First-principles data

r2SCAN predicts that orthorhombic Mn₂Pt₅Zn intermetallic (Pbam, orthorhombic) has a saturation magnetization of 0.88 T and a spin polarization at the Fermi level of 19 %.
r2SCAN gives Sr5Ag2Zn (I4/mcm) a saturation magnetization of 0.002 T and a spin polarization at the Fermi level of -5 %.
r2SCAN+rVV10 predicts that monoclinic thallium cerium scandium selenide (Tl₂CeScSe₄) (P2/m, monoclinic) has a saturation magnetization of 0.051 T.
r2SCAN+rVV10 predicts that trigonal rubidium lead neptunium chloride (RbPbNpCl₆) (P-31c, trigonal) has a saturation magnetization of 0.15 T.